Pt$_{5}$InAs in P4/mmm, #123, crystal structure from r2SCAN by r2SCAN + Boltzmann transport with a constant relaxation time (remark: this method missed its lab check on Hall coefficients for a constant mean free path; a component's sign depends on the scattering that is assumed) => low-field Hall coefficient R$_{0}$ for H ∥ a at T = 295 K 13.0 ×10⁻¹⁰ m³/C, ordinary Hall coefficient R$_{0}$ in the low-field limit (T = 295 K, H ∥ c, negative for electrons) 5.06 ×10⁻¹⁰ m³/C, low-field ordinary Hall constant at 295 K, averaged over field directions (positive if hole-like) 10.4 ×10⁻¹⁰ m³/C
HfPdGe in P21/m, r2SCAN structure, axes b < a < c by LAK + Boltzmann transport with a constant relaxation time (remark: the same calculation in r2SCAN missed its lab check on Hall coefficients for a constant mean free path; so anisotropic that a polycrystal's value can lie far from the mean) => low-field ordinary Hall constant at 295 K, averaged over field directions (positive if hole-like) 9.74 ×10⁻¹⁰ m³/C
CaPd$_{5}$ in P6/mmm, #191, crystal structure from r2SCAN by r2SCAN + Boltzmann transport with a constant relaxation time (remark: this method missed its lab check on Hall coefficients for a constant mean free path; the mean Hall coefficient's sign depends on the scattering that is assumed) => low-field Hall coefficient R$_{0}$ for H ∥ a at T = 295 K -1.02 ×10⁻¹⁰ m³/C, ordinary Hall coefficient R$_{0}$ in the low-field limit (T = 295 K, H ∥ c, negative for electrons) 0.130 ×10⁻¹⁰ m³/C, low-field ordinary Hall constant at 295 K, averaged over field directions (positive if hole-like) -0.636 ×10⁻¹⁰ m³/C
Li2AuSn2 in I41/amd, r2SCAN structure by HSE06 + Boltzmann transport with a constant mean free path (remark: the same calculation in r2SCAN missed its lab check) => low-field Hall coefficient R$_{0}$ for H ∥ a at T = 295 K 7.73 ×10⁻¹⁰ m³/C, ordinary Hall coefficient R$_{0}$ in the low-field limit (T = 295 K, H ∥ c, negative for electrons) 3.46 ×10⁻¹⁰ m³/C, low-field ordinary Hall constant at 295 K, averaged over field directions (positive if hole-like) 6.31 ×10⁻¹⁰ m³/C
LaRh$_{2}$Si$_{2}$ in I4/mmm, #139, crystal structure from r2SCAN by r2SCAN + Boltzmann transport with a constant mean free path (remark: this method missed its lab check; a component's sign depends on the scattering that is assumed; the bands' parts of the mean Hall coefficient nearly cancel, so unequal scattering could change even its sign) => low-field Hall coefficient R$_{0}$ for H ∥ a at T = 295 K 2.98 ×10⁻¹⁰ m³/C, ordinary Hall coefficient R$_{0}$ in the low-field limit (T = 295 K, H ∥ c, negative for electrons) -4.42 ×10⁻¹⁰ m³/C, low-field ordinary Hall constant at 295 K, averaged over field directions (positive if hole-like) 0.509 ×10⁻¹⁰ m³/C
SrIr$_{2}$B$_{2}$ in Fddd, #70, r2SCAN-relaxed structure, a < b < c by r2SCAN+SOC + Boltzmann transport with a constant mean free path (remark: the same calculation in r2SCAN missed its lab check; the mean Hall coefficient's sign depends on the scattering that is assumed; so anisotropic that a polycrystal's value can lie far from the mean) => low-field Hall coefficient R$_{0}$ for H ∥ a at T = 295 K 26.5 ×10⁻¹⁰ m³/C, ordinary Hall coefficient for B ∥ b and ω$_{cτ}$ ≪ 1 at 295 K (R$_{H}$ < 0 for electrons) 7.72 ×10⁻¹⁰ m³/C, ordinary Hall coefficient R$_{0}$ in the low-field limit (T = 295 K, H ∥ c, negative for electrons) -9.95 ×10⁻¹⁰ m³/C, low-field ordinary Hall constant at 295 K, averaged over field directions (positive if hole-like) 8.08 ×10⁻¹⁰ m³/C
CsCl-type ScRh, crystal structure from r2SCAN by r2SCAN + Boltzmann transport with a constant relaxation time (remark: this method missed its lab check on Hall coefficients for a constant mean free path) => low-field Hall coefficient R$_{0}$ at T = 295 K 4.12 ×10⁻¹⁰ m³/C
TlCu$_{6}$S$_{4}$ in I4/mmm, #139, crystal structure from r2SCAN by r2SCAN+SOC + Boltzmann transport with a constant relaxation time (remark: the same calculation in r2SCAN missed its lab check on Hall coefficients for a constant mean free path; so anisotropic that a polycrystal's value can lie far from the mean) => low-field Hall coefficient R$_{0}$ for H ∥ a at T = 295 K 2.84 ×10⁻¹⁰ m³/C, ordinary Hall coefficient R$_{0}$ in the low-field limit (T = 295 K, H ∥ c, negative for electrons) 4.92 ×10⁻¹⁰ m³/C, low-field ordinary Hall constant at 295 K, averaged over field directions (positive if hole-like) 3.53 ×10⁻¹⁰ m³/C
Ta2N in P-3m1, r2SCAN structure by HSE06 + Boltzmann transport with a constant mean free path (remark: the same calculation in r2SCAN missed its lab check) => low-field Hall coefficient R$_{0}$ for H ∥ a at T = 295 K -0.254 ×10⁻¹⁰ m³/C, ordinary Hall coefficient R$_{0}$ in the low-field limit (T = 295 K, H ∥ c, negative for electrons) -1.60 ×10⁻¹⁰ m³/C, low-field ordinary Hall constant at 295 K, averaged over field directions (positive if hole-like) -0.705 ×10⁻¹⁰ m³/C
Sr$_{5}$Sn$_{3}$ in I4/mcm, #140, crystal structure from r2SCAN by LAK + Boltzmann transport with a constant mean free path (remark: the same calculation in r2SCAN missed its lab check; the structure isn't fully relaxed; its Fermi surface is small, so slight doping could change this greatly; a component's sign depends on the scattering that is assumed) => low-field Hall coefficient R$_{0}$ for H ∥ a at T = 295 K -135 ×10⁻¹⁰ m³/C, ordinary Hall coefficient R$_{0}$ in the low-field limit (T = 295 K, H ∥ c, negative for electrons) -37.3 ×10⁻¹⁰ m³/C, low-field ordinary Hall constant at 295 K, averaged over field directions (positive if hole-like) -103 ×10⁻¹⁰ m³/C
ScRh$_{3}$Si$_{7}$ in R$\bar{3}$c, #167, crystal structure from r2SCAN by PBEsol + Boltzmann transport with a constant mean free path (remark: the same calculation in r2SCAN missed its lab check; the mean Hall coefficient's sign depends on the scattering that is assumed; so anisotropic that a polycrystal's value can lie far from the mean) => low-field Hall coefficient R$_{0}$ for H ∥ a at T = 295 K -15.5 ×10⁻¹⁰ m³/C, ordinary Hall coefficient R$_{0}$ in the low-field limit (T = 295 K, H ∥ c, negative for electrons) -16.6 ×10⁻¹⁰ m³/C, low-field ordinary Hall constant at 295 K, averaged over field directions (positive if hole-like) -15.9 ×10⁻¹⁰ m³/C
B2 LuIr in Pm-3m, r2SCAN structure by r2SCAN+SOC + Boltzmann transport with a constant relaxation time (remark: the same calculation in r2SCAN missed its lab check on Hall coefficients for a constant mean free path; the mean Hall coefficient's sign depends on the scattering that is assumed) => low-field Hall coefficient R$_{0}$ at T = 295 K 0.922 ×10⁻¹⁰ m³/C
CaZn$_{2}$Al$_{2}$ in I4/mmm, #139, crystal structure from r2SCAN by PBEsol + Boltzmann transport with a constant mean free path (remark: the same calculation in r2SCAN missed its lab check) => low-field Hall coefficient R$_{0}$ for H ∥ a at T = 295 K 1.08 ×10⁻¹⁰ m³/C, ordinary Hall coefficient R$_{0}$ in the low-field limit (T = 295 K, H ∥ c, negative for electrons) 2.48 ×10⁻¹⁰ m³/C, low-field ordinary Hall constant at 295 K, averaged over field directions (positive if hole-like) 1.55 ×10⁻¹⁰ m³/C
SrPtIn$_{2}$ in Cmcm, #63, r2SCAN-relaxed structure, a < c < b by LAK + Boltzmann transport with a constant mean free path (remark: the same calculation in r2SCAN missed its lab check) => low-field Hall coefficient R$_{0}$ for H ∥ a at T = 295 K -5.57 ×10⁻¹⁰ m³/C, ordinary Hall coefficient for B ∥ b and ω$_{cτ}$ ≪ 1 at 295 K (R$_{H}$ < 0 for electrons) 1.97 ×10⁻¹⁰ m³/C, ordinary Hall coefficient R$_{0}$ in the low-field limit (T = 295 K, H ∥ c, negative for electrons) -2.62 ×10⁻¹⁰ m³/C, low-field ordinary Hall constant at 295 K, averaged over field directions (positive if hole-like) -2.07 ×10⁻¹⁰ m³/C
cubic perovskite CsHgCl$_{3}$, crystal structure from r2SCAN by PBEsol + Boltzmann transport with a constant mean free path (remark: the same calculation in r2SCAN missed its lab check; without dispersion, so weakly bound layers or chains may lie too far apart; its Fermi surface is small, so slight doping could change this greatly; it has a gap, or nearly one, in some functional, so may be no metal; may not be converged) => low-field Hall coefficient R$_{0}$ at T = 295 K 77.4 ×10⁻¹⁰ m³/C
LuNi$_{4}$B in P6/mmm, #191, crystal structure from r2SCAN by HSE06 + Boltzmann transport with a constant relaxation time (remark: the same calculation in r2SCAN missed its lab check on Hall coefficients for a constant mean free path; a component's sign depends on the scattering that is assumed; so anisotropic that a polycrystal's value can lie far from the mean) => low-field Hall coefficient R$_{0}$ for H ∥ a at T = 295 K 2.33 ×10⁻¹⁰ m³/C, ordinary Hall coefficient R$_{0}$ in the low-field limit (T = 295 K, H ∥ c, negative for electrons) 3.48 ×10⁻¹⁰ m³/C, low-field ordinary Hall constant at 295 K, averaged over field directions (positive if hole-like) 2.71 ×10⁻¹⁰ m³/C
ZrPtAl in P$\bar{6}$2m, #189, crystal structure from r2SCAN by LAK + Boltzmann transport with a constant mean free path (remark: the same calculation in r2SCAN missed its lab check; so anisotropic that a polycrystal's value can lie far from the mean) => low-field Hall coefficient R$_{0}$ for H ∥ a at T = 295 K 5.87 ×10⁻¹⁰ m³/C, ordinary Hall coefficient R$_{0}$ in the low-field limit (T = 295 K, H ∥ c, negative for electrons) 8.26 ×10⁻¹⁰ m³/C, low-field ordinary Hall constant at 295 K, averaged over field directions (positive if hole-like) 6.67 ×10⁻¹⁰ m³/C
NaSn$_{5}$ in P$\bar{4}$2$_{1}$m, #113, crystal structure from r2SCAN by r2SCAN+SOC + Boltzmann transport with a constant mean free path (remark: the same calculation in r2SCAN missed its lab check; so anisotropic that a polycrystal's value can lie far from the mean) => low-field Hall coefficient R$_{0}$ for H ∥ a at T = 295 K -25.6 ×10⁻¹⁰ m³/C, ordinary Hall coefficient R$_{0}$ in the low-field limit (T = 295 K, H ∥ c, negative for electrons) -0.910 ×10⁻¹⁰ m³/C, low-field ordinary Hall constant at 295 K, averaged over field directions (positive if hole-like) -17.4 ×10⁻¹⁰ m³/C
IrGe in Pnma, #62, relaxed using the r2SCAN functional, b the shortest axis and c the longest by HSE06 + Boltzmann transport with a constant mean free path (remark: the same calculation in r2SCAN missed its lab check; so anisotropic that a polycrystal's value can lie far from the mean) => low-field Hall coefficient R$_{0}$ for H ∥ a at T = 295 K 1.63 ×10⁻¹⁰ m³/C, ordinary Hall coefficient for B ∥ b and ω$_{cτ}$ ≪ 1 at 295 K (R$_{H}$ < 0 for electrons) 1.15 ×10⁻¹⁰ m³/C, ordinary Hall coefficient R$_{0}$ in the low-field limit (T = 295 K, H ∥ c, negative for electrons) 2.38 ×10⁻¹⁰ m³/C, low-field ordinary Hall constant at 295 K, averaged over field directions (positive if hole-like) 1.72 ×10⁻¹⁰ m³/C
Ca2Ir2Si in C2/c, r2SCAN structure, axes b < c < a by r2SCAN + Boltzmann transport with a constant relaxation time (remark: this method missed its lab check on Hall coefficients for a constant mean free path; so anisotropic that a polycrystal's value can lie far from the mean) => low-field ordinary Hall constant at 295 K, averaged over field directions (positive if hole-like) 1.54 ×10⁻¹⁰ m³/C
Au$_{4}$Al in P2$_{1}$3, #198, crystal structure from r2SCAN by HSE06 + Boltzmann transport with a constant mean free path (remark: the same calculation in r2SCAN missed its lab check; the mean Hall coefficient's sign depends on the scattering that is assumed) => low-field Hall coefficient R$_{0}$ at T = 295 K 2.75 ×10⁻¹⁰ m³/C
Ni$_{2}$HfGa in Fm$\bar{3}$m, #225, crystal structure from r2SCAN by HSE06 + Boltzmann transport with a constant mean free path (remark: the same calculation in r2SCAN missed its lab check; the mean Hall coefficient's sign depends on the scattering that is assumed) => low-field Hall coefficient R$_{0}$ at T = 295 K 0.166 ×10⁻¹⁰ m³/C
ScCd$_{3}$ in P6$_{3}$/mmc, #194, crystal structure from r2SCAN by PBEsol + Boltzmann transport with a constant relaxation time (remark: the same calculation in r2SCAN missed its lab check on Hall coefficients for a constant mean free path; the mean Hall coefficient's sign depends on the scattering that is assumed) => low-field Hall coefficient R$_{0}$ for H ∥ a at T = 295 K -0.735 ×10⁻¹⁰ m³/C, ordinary Hall coefficient R$_{0}$ in the low-field limit (T = 295 K, H ∥ c, negative for electrons) 0.891 ×10⁻¹⁰ m³/C, low-field ordinary Hall constant at 295 K, averaged over field directions (positive if hole-like) -0.193 ×10⁻¹⁰ m³/C
L10 MgIn by RPBE + Boltzmann transport with electron-phonon scattering (remark: the same calculation in r2SCAN missed its lab check on Hall coefficients for a constant mean free path; the functionals disagree on the Hall coefficient's sign) => low-field Hall coefficient R$_{0}$ for H ∥ a at T = 295 K 0.004 ×10⁻¹⁰ m³/C, ordinary Hall coefficient R$_{0}$ in the low-field limit (T = 295 K, H ∥ c, negative for electrons) 0.261 ×10⁻¹⁰ m³/C, low-field ordinary Hall constant at 295 K, averaged over field directions (positive if hole-like) 0.090 ×10⁻¹⁰ m³/C, 295 K Hall mobility calculated from directional means (phonon scattering only) 1.5 cm²/Vs
AgCd in Pm$\bar{3}$m, #221, crystal structure from r2SCAN by LAK + Boltzmann transport with a constant relaxation time (remark: the same calculation in r2SCAN missed its lab check on Hall coefficients for a constant mean free path; the lattice has imaginary phonons at 295 K in one or more functionals; the mean Hall coefficient's sign depends on the scattering that is assumed) => low-field Hall coefficient R$_{0}$ at T = 295 K -0.069 ×10⁻¹⁰ m³/C
SrMgIn$_{3}$ in I$\bar{4}$m2, #119, crystal structure from r2SCAN by r2SCAN+SOC + Boltzmann transport with a constant mean free path (remark: the same calculation in r2SCAN missed its lab check; so anisotropic that a polycrystal's value can lie far from the mean) => low-field Hall coefficient R$_{0}$ for H ∥ a at T = 295 K 0.258 ×10⁻¹⁰ m³/C, ordinary Hall coefficient R$_{0}$ in the low-field limit (T = 295 K, H ∥ c, negative for electrons) -0.419 ×10⁻¹⁰ m³/C, low-field ordinary Hall constant at 295 K, averaged over field directions (positive if hole-like) 0.032 ×10⁻¹⁰ m³/C
Zr2Ni7 in C2/m, r2SCAN structure, axes a < c < b by HSE06 + Boltzmann transport with a constant mean free path (remark: the same calculation in r2SCAN missed its lab check) => low-field ordinary Hall constant at 295 K, averaged over field directions (positive if hole-like) 0.090 ×10⁻¹⁰ m³/C
ZrPdSb in Pnma, #62, relaxed using the r2SCAN functional, b the shortest axis and c the longest by r2SCAN+SOC + Boltzmann transport with a constant mean free path (remark: the same calculation in r2SCAN missed its lab check) => low-field Hall coefficient R$_{0}$ for H ∥ a at T = 295 K 11.7 ×10⁻¹⁰ m³/C, ordinary Hall coefficient for B ∥ b and ω$_{cτ}$ ≪ 1 at 295 K (R$_{H}$ < 0 for electrons) 5.25 ×10⁻¹⁰ m³/C, ordinary Hall coefficient R$_{0}$ in the low-field limit (T = 295 K, H ∥ c, negative for electrons) 6.07 ×10⁻¹⁰ m³/C, low-field ordinary Hall constant at 295 K, averaged over field directions (positive if hole-like) 7.67 ×10⁻¹⁰ m³/C
AuCd$_{3}$ in P6$_{3}$cm, #185, crystal structure from r2SCAN by PBEsol + Boltzmann transport with a constant relaxation time (remark: the same calculation in r2SCAN missed its lab check on Hall coefficients for a constant mean free path) => low-field Hall coefficient R$_{0}$ for H ∥ a at T = 295 K 2.01 ×10⁻¹⁰ m³/C, ordinary Hall coefficient R$_{0}$ in the low-field limit (T = 295 K, H ∥ c, negative for electrons) -0.183 ×10⁻¹⁰ m³/C, low-field ordinary Hall constant at 295 K, averaged over field directions (positive if hole-like) 1.28 ×10⁻¹⁰ m³/C
rock-salt lanthanum monosulphide by PBEsol + Boltzmann transport with electron-phonon scattering (remark: the same calculation in r2SCAN missed its lab check on Hall coefficients for a constant mean free path; without dispersion, so weakly bound layers or chains may lie too far apart) => low-field Hall coefficient R$_{0}$ at T = 295 K -2.83 ×10⁻¹⁰ m³/C, Hall mobility limited by electron-phonon scattering at T = 295 K 21 cm²/Vs
YRh3Si2 in Imma, r2SCAN structure, axes c < a < b by HSE06 + Boltzmann transport with a constant mean free path (remark: the same calculation in r2SCAN missed its lab check; a component's sign depends on the scattering that is assumed; so anisotropic that a polycrystal's value can lie far from the mean) => low-field Hall coefficient R$_{0}$ for H ∥ a at T = 295 K -4.36 ×10⁻¹⁰ m³/C, ordinary Hall coefficient for B ∥ b and ω$_{cτ}$ ≪ 1 at 295 K (R$_{H}$ < 0 for electrons) 32.3 ×10⁻¹⁰ m³/C, ordinary Hall coefficient R$_{0}$ in the low-field limit (T = 295 K, H ∥ c, negative for electrons) 37.7 ×10⁻¹⁰ m³/C, low-field ordinary Hall constant at 295 K, averaged over field directions (positive if hole-like) 21.9 ×10⁻¹⁰ m³/C
B2 RhIn, crystal structure from r2SCAN by r2SCAN + Boltzmann transport with a constant mean free path (remark: this method missed its lab check; the lattice has imaginary phonons at 295 K in one or more functionals; the mean Hall coefficient's sign depends on the scattering that is assumed) => low-field Hall coefficient R$_{0}$ at T = 295 K -1.85 ×10⁻¹⁰ m³/C